Task: estimate the DFT (LDA) result for BaCuSeF (No. 129).
Answer: calculated VBM–CBM gap 1.28 eV
When BaCuSeF (P4/nmm) is measured, the band gap is 3.0 eV (P4/nmm, 298 K, bulk, undoped).

Q: What does DFT (PBEsol) give for Nb (Im-3m)?
A: The calculated VBM–CBM gap is 0.00 eV.
In experiments on Nb (Im-3m), the band gap is 0 eV (a metal, no gap).